Calculated properties

Q: What does DD-PBE0 on r²SCAN geometries give for amorphous Si4O5N2 with one added Ir atom (charge 0 e, most stable site in each amorphous cell, cell-averaged) (remark: not checked against measurements; a learned potential made the glass)?
A: The E_sol (ref. free Ir atom) is -3.84 eV.

Q: What does optB88-vdW//rev-vdW-DF2 give for an adlayer of atomic N on Al/Cu-terminated η2-CuAl(001) (axes b < c < a) (1.23 nm² surface supercell) (remark: not checked against measurements; the surface itself rearranges; may be far too high, as forms that rebuild the surface were set aside)?
A: The E_f per adsorbate at 8.1 nm⁻² (average, referenced to N2(g)) is -0.96 eV.

Q: What does rev-vdW-DF2 give for CH2NCH2 adsorbed on Si-terminated NiSi2(111) precovered with 7.8 O per nm² (1.15 nm² surface supercell) (remark: the surface itself rearranges; the layer rearranges into a lower form than its reference; an adsorbed state may be short-lived; the layer has a lower arrangement that the search missed; the search may have missed a lower arrangement of the layer; may include a further rebuilding of the surface)?
A: The Bader net charge Q_ads is -1.58 e, the adsorption-induced work function change is -0.41 eV and the highest adsorbate normal-mode frequency (harmonic approximation) is 3034 cm-1.

Q: What does RPBE on r²SCAN+rVV10 geometries give for an orthorhombic (Pca2_1) ZrO2(111) ferroelectric capacitor with Ru(0001) electrodes at zero bias (6 cation planes thick, hcp Ru strained to fit the film, abrupt single-domain model, polarization counted from cubic fluorite, polarized from bottom to top, with one O vacancy just above cation plane 1 from the bottom (by its place in the cubic fluorite), on a site that is fourfold in the bulk, one per 46 Å², neutral cell) (remark: not checked against measurements; includes a local reversal of the film's polarization)?
A: The uncorrected E_form per vacancy with μ set by O2 at 0 K is 4.06 eV.

Task: estimate the DFT-r2SCAN result for the H_{i}–Zr_{La} center in hexagonal lanthanum(III) oxide (q = -2).
Answer: Bader atomic charge at a single La site (distance to defect centre: 4.8 Å) 2.07 e, Bader atomic charge at a single O site (distance to defect centre: 5.1 Å) -1.37 e and average Bader charge of 2 La atoms 6.3 Å from the defect center 2.07 e

Q: What does r²SCAN on HSE06 geometries give for the S_{N}–Mn_{Ga} center in wurtzite gallium(III) nitride (charge 0, spin 5/2, about Cs symmetry, nucleus: Ga with 4 N at 1.91 to 1.96 Å, 3.22 Å from the atom with the most spin, mean of 2 alike) (remark: the isotropic part lacks core polarization; in a test radical the isotropic part was over 25% off the all-electron value)?
A: The Fermi contact term for ⁶⁹Ga is 12.7 MHz and the ⁶⁹Ga anisotropic hyperfine parameter b (A∥ = a + 2b) is 0.75 MHz.

Q: What does HSE06 on r²SCAN geometries give for an O atom (bonded to 2 Ga and 1 Zn; 3.44 Å from the defect) at an O vacancy (charge +2; the missing O was bonded to 2 Ga and 1 Zn; nearest metals Ga at 1.6 Å, Ga at 2.4 Å, Zn at 2.8 Å, Ga at 3.4 Å and Ga at 3.6 Å) in amorphous Ga-Zn mixed oxide with a molar Ga-to-Zn ratio of 5:1 (remark: such values missed their lab check; a learned potential made the glass)?
A: The ¹⁷O C_Q is 6.21 MHz.

Task: estimate the binary-encounter-Bethe (BEB) theory on G0W0 levels//ωB97X-D3(BJ) result for gaseous Mg(OH)(Me-amd) (name: (N,N'-dimethylacetamidinato)(hydroxo)magnesium) (remark: not checked against measurements).
Answer: ionization rate constant Kiz for Maxwellian electrons at Te = 2 eV 6.9e-16 m³/s, ionization rate constant Kiz for Maxwellian electrons at Te = 3 eV 4.8e-15 m³/s, ionization rate constant Kiz for Maxwellian electrons at Te = 5 eV 2.9e-14 m³/s and ionization rate constant Kiz for Maxwellian electrons at Te = 10 eV 1.4e-13 m³/s

Task: estimate the harmonic transition-state theory on rev-vdW-DF2 result for the dissociation of adsorbed CH3NC(CH3)NCH into adsorbed CH2NC(CH3)NCH and H on the Al/Ru-terminated RuAl(110) surface (remark: this method missed its lab check on barriers).
Answer: log10 of the rate constant of the forward reaction in s⁻¹ at 200 °C 6.5, log10 of the rate constant of the forward reaction in s⁻¹ at 300 °C 7.5, log10 of the rate constant of the forward reaction in s⁻¹ at 400 °C 8.3 and lg(k_rev/s⁻¹) at 300 °C, site-normalised, unit coverages 6.6

Q: What does DFT-r2SCAN give for the substitutional Ti-Cl pair (both on Mo sites) in molybdenum [Im-3m] (4.15 Å pair in a 108-site cell, parent sites 4.46 Å apart, 2 host atoms common to both first shells)?
A: The relaxation volume difference ΔΩ_rel (pair minus sum of isolated defects) is 0.1 Å^3, the maximum host-atom displacement is 0.08 Å, the Bader charge on Ti is 1.22 e, the shortest titanium-molybdenum distance is 2.74 Å, the Ti off-site displacement is 0.01 Å and the Bader charge on Cl is -0.79 e.

Q: What does RPBE give for a regular Si-Si bond near the interface of SiO2 on relaxed Si0.5Ge0.5(001) (0.7 Å into the Si0.5Ge0.5 from interface 2, total charge 0, reaction: Si-Si + H2O → Si-OH + H-Si) (remark: one path at one site in one model; not checked against measurements)?
A: The energy of the initial state with respect to the neutral site plus free H2O is 0.75 eV, the ΔETS vs. neutral site + H2O(g) is 2.37 eV and the ΔEFS vs. neutral site + H2O(g) is 1.04 eV.

Task: estimate the RPBE//rev-vdW-DF2 result for the elementary step Rh(CH2CHCH2)(CO)2* + * → Rh(CH2CHCH)(CO)2* + H* on Rh(100) (remark: it probably has a faster way to split).
Answer: reaction barrier measured from the adsorbed reactant 0.38 eV and apparent activation barrier, referenced to the gas-phase reactant -1.34 eV

Q: What does LAK on r²SCAN geometries give for an O atom (bonded to 1 Ga and 2 Zn; 3.60 Å from the defect) at an O vacancy (charge +2; the missing O was bonded to 2 Ga and 1 Zn; nearest metals Ga at 3.0 Å, Zn at 3.0 Å, Ga at 3.0 Å, Ga at 3.0 Å and Ga at 3.7 Å) in amorphous Ga-Zn mixed oxide with a molar Ga-to-Zn ratio of 1:1 (remark: such values missed their lab check; a learned potential made the glass; includes a lasting rearrangement of the glass)?
A: The ¹⁷O C_Q is -5.03 MHz.

Q: What does r²SCAN+rVV10 on rescaled r²SCAN geometries give for the V_Zr–O complex in zirconium monocarbide [Fm-3m] (O with 5 Zr in its coordination shell, host C pushed out of the lattice sites, energy to create the vacancy included, O supplied by O2 gas, Zr removed to a pure Zr reservoir) (remark: not checked against measurements)?
A: The E_sol (no ZPE) is 2.43 eV and the zero-point-corrected dissolution energy (zero-point term from r²SCAN) is 2.45 eV.

Task: estimate the PBEsol ΔSCF on r²SCAN+rVV10 geometries result for a B atom (in B2H5; bonded to 3 H and B, and to 2 Pd of the surface; one of 2 alike) of reacted B2H6 (split into B2H5 (on Pd) and H (on Pd)) on bare Pd(111) (coverage 0.95 per nm²) (remark: not checked against measurements; other products may be lower).
Answer: work-function-corrected B 1s BE shift (adsorbate-free surface Φ added) relative to B bonded to 4 H and B in gas-phase B2H6 -2.64 eV

Task: estimate the PBEsol on HSE06 geometries result for the Zr_{Hf}–Si_{Hf} center in monoclinic hafnium dioxide (charge -1, spin 1/2, about C1 symmetry, nucleus: Hf with 7 O at 2.03 to 2.24 Å, 3.46 Å from the atom with the most spin) (remark: the isotropic part lacks core polarization).
Answer: ¹⁷⁷Hf isotropic hyperfine parameter a_iso 16.2 MHz and ¹⁷⁷Hf dipolar HFC A_dip (A∥ = A_iso + 2A_dip) 0.98 MHz

Task: estimate the ωB97M-V/SMD//B3LYP-D4 result for the seventh transition state in the aqueous cleavage of the Si-N bond of Si(NH2)2(OH)-N(SiH3)2 (a cluster model of silicon nitride) by HF with H3PO4 (3 further explicit waters, etchant at 1 mol/L, its parts already together, associative path; at this point: Si-N breaks).
Answer: Wiberg index of the scissile Si–N bond to the leaving group 0.19, charge of the central Si in Knizia's intrinsic atomic orbital scheme 1.85 e and IAO partial charge of the leaving nitrogen atom -1.14 e

Q: What does ωB97X-D3(BJ) give for gaseous MgCpCl⁻ (doublet, anion of: chloro(cyclopentadienyl)magnesium)?
A: The Mg Hirshfeld charge is 0.10 e, the Cp ligand charge (Hirshfeld) is -0.59 e, the Cl Hirshfeld charge is -0.51 e, the Hirshfeld ρs(Mg) is 0.76, the Hirshfeld spin density on the cyclopentadienyl ligand is 0.17 and the Hirshfeld ρs(Cl) is 0.07.

Q: What does DFT-r2SCAN give for Zr-doped Σ13 (510)[001] symmetric tilt grain boundary in fcc Cu (ground-state solute position, one solute per 0.98 nm² of boundary)?
A: The nearest Cu neighbor distance of the Zr solute is 2.73 Å, the Bader charge of the Zr solute is 1.66 e and the Voronoi volume VV of solute Zr is 15.8 Å^3.

Task: estimate the r²SCAN+rVV10 result for rock-salt ZnS doped with 33.3 at.% Ca (cation basis) (σ = 0, single SQS configuration, Zn32Ca16S48).
Answer: average volume per cation 38.24 Å^3

Task: estimate the ωB97X-D3(BJ) result for gaseous MoCl5(OSiMe3) (name: pentachloro(trimethylsiloxo)molybdenum).
Answer: minimum Mo–Cl distance between central atom and ligand 2.269 Å, maximum Mo–Cl distance (central atom to ligand) 2.327 Å, interatomic distance d(Mo-O) 1.767 Å, smallest angle between two Mo–Cl bonds at the same Mo atom 85 degrees, ∠(Cl–Mo–Cl)_max 177 degrees and θ_min(Cl–Mo–O) 86 degrees

Q: What does DFT-r2SCAN give for an O atom (bonded to 3 In and 1 Zn at 1.93 to 2.31 Å) in amorphous In-Zn oxide (In:Zn = 5:1) (defect-free, quenched sample 7) (remark: such values missed their lab check; a learned potential made the glass)?
A: The ¹⁷O C_Q is 1.29 MHz and the ηQ is 0.86.

Task: estimate the DFT-HSE06 result for an O vacancy near the interface of Al2O3 on Si(001) (1.0 Å into the amorphous Al2O3 from interface 2, the lower (001) face of Si against Al2O3, at a site bonded to 2 Al + 1 Si) (remark: one site in one model; one charge is only metastable; a nearby site is lower; a lower state of another sort isn't counted; this method missed its lab check; includes rebonding).
Answer: configuration-coordinate difference ΔQ between the +1 and 0 charge states 14.4 amu^½ Å

Q: What does r²SCAN on r²SCAN+rVV10 geometries give for one CO2 molecule in Si30B8O72 glass (a borosilicate with cation ratio B:Si = 4:15) (remark: not checked against measurements; the glass is a bond-switching model; in some cells a lower site may be missing)?
A: The ΔE_sol (free gas → lowest-energy site, negative if exothermic, median over 5 cells) is -0.19 eV.

Task: estimate the r²SCAN-D4/SMD//B3LYP-D4 result for the aqueous oxidation of the Si-H bond of Si(SiH3)3-H (a cluster model of silicon) by HO2⁻ (4 further explicit waters, etchant at 1 mol/L, an alternative to the lowest path found, one-step oxidation) (remark: this method missed its lab check).
Answer: Gibbs energy of activation at 25 °C taken as the largest increase from the reactants or any preceding minimum 52.7 kJ mol⁻¹

Task: estimate the DFT-HSE06 result for the Li_{i} defect in tetragonal lead titanium oxide [P4mm] (μi = μi(pure element) for every species) (remark: a lower state may be missing; not checked against measurements).
Answer: formation energy with the Fermi level at midgap -1.18 eV, thermodynamically stable charge state at EF = E_VBM + Eg/2 1 e and charge-state +1 formation energy (EF at the VB maximum) -2.73 eV

Q: What does r²SCAN on r²SCAN+rVV10 geometries give for an I atom (bonded to Al; accepting an H bond from O; one of 3 alike) of intact adsorbed AlI3 on α-cristobalite SiO2(101) surface with 4.9 single silanol groups per nm² (surface coverage 0.61 nm⁻²)?
A: The Q_Bader of I (ground state) is -0.70 e, the net Bader charge of the core-ionized iodine atom, core-hole charge included is 0.06 e, the increase in the adsorbate's Bader electron population with the core hole (an overestimate of the charge transfer) is 0.09 and the range (max − min) of I 3d5/2 shifts over like atoms in the initial-state approximation is 0.23 eV.

Task: estimate the DFT-PBEsol result for the band of the skeletal bend at Si bonded to four O (mixed with the skeletal bend at O bonded to C and Si; rock of CH3 bonded to C; the higher in wavenumber of 2 such; one mode per cell) at the reacting site after the step O-H* + Si(OEt)4 → O-Si(OEt)3* + EtOH on a-InGaZnO4 (6.9 OH/nm²) (1.2 nm² supercell) (remark: not checked against measurements; one small patch, and a learned potential made the glass; the product may have lower forms).
Answer: IR intensity per cell with the field normal to the surface 0.2 km/mol

Task: estimate the rev-vdW-DF2 result for AlH(CH3)2 adsorbed on the Al/Ir-terminated (110) surface of IrAl precovered with Al at 3.9 nm⁻² (1.02 nm² surface supercell) (remark: it may split as it lands).
Answer: Bader net charge Q_ads -0.29 e, adsorption-induced work function change 0.27 eV and highest adsorbate normal-mode frequency (harmonic approximation) 3006 cm-1

Q: What does HSE06-D3(BJ)//r²SCAN+rVV10 give for the reaction AlI* + F* + SiI4(g) → AlI2* + SiFI3(g) at a top Al atom (originally bonded to 5 F) on (11-20) surface of α-AlF3 (surface unit cell of 1.39 nm²) (remark: not checked against measurements; a state may be metastable)?
A: The reaction energy ΔE for taking up the ligand is 0.37 eV.

Task: estimate the HSE06 on r²SCAN geometries result for a Zn atom (bonded to 4 O; 2.32 Å from the defect) at interstitial H (charge -1; as H on metal; nearest metals Zn at 2.0 Å, In at 2.0 Å, Zn at 2.0 Å, Zn at 2.3 Å and Zn at 3.1 Å) in amorphous In-Zn mixed oxide with a molar In-to-Zn ratio of 2:1 (remark: such values missed their lab check; a learned potential made the glass; it may ionize in a larger cell; usually not the lowest form at this charge).
Answer: C_Q(⁶⁷Zn) 34.3 MHz

Q: What does ωB97M-V//ωB97X-D3(BJ) give for the post-reaction complex of the ligand exchange In(C2H5)(CH3)2 + Zn(C2H5)2 → In(C2H5)2(CH3) + Zn(C2H5)(CH3) in the gas phase (calculated as a singlet) (remark: not checked against measurements)?
A: The 298 K enthalpy referenced to the isolated reactants is -35.3 kJ mol⁻¹.